Computed values

Q: What does HSE06 give for Ra2LaOsO6 [Fm-3m] (+2% biaxial strain in the (001) plane)?
A: The total magnetic moment per atom is 0.30 Bohr magnetons per atom.